When Rb2Pb2AsBi (P3m1) is calculated with LAK, the formation energy from the elements is -0.41 eV atom⁻¹.
When Mg4Ru2CuAg (P4/mmm) (m/n superlattice, m = 1, n = 1) is calculated with PBEsol, the formation energy from the elements is 0.01 eV atom⁻¹.